FePdB2 (space group Imma, no. 74), AFM, alternating (110) planes; PBEsol; average volume per atom: 8.9 Å³/atom
inverse spinel Mg2TiO4 (space group Imma); vdW-DF-cx (remark: doubtful); hole effective mass mh* harmonically averaged over directions: 1.792 m_e
MgLa2Zn3Al4 (space group P-4m2, no. 115); r²SCAN+SOC; D(E) averaged from about 0.2 eV below to about 0.2 eV above EF: 0.287 states/eV per atom
MgFeRh4Al2 (space group P4/mmm); HSE06; average volume per atom: 13.5 Å³/atom